crystal & symmetry & case & method & ΔE$_f$(q = +1) with the Fermi energy at the VBM [eV] & ΔE$_f$(q = 0) with the Fermi energy at the VBM [eV] & ΔE$_f$(q = -1) with the Fermi energy at the VBM [eV] & ΔE$_f$(q = -2) with the Fermi energy at the VBM [eV] & ΔE$_f$(q = -3) with the Fermi energy at the VBM [eV] \\
\hline
Sr2Hf3O8 & C2/m & Nb on Hf's site, site 4h at 0 0.26 0.5, in the growth that favours it most & r²SCAN with HSE06 band edges & -3.80 & 0.42 & 5.31 & 10.85 & 16.94 \\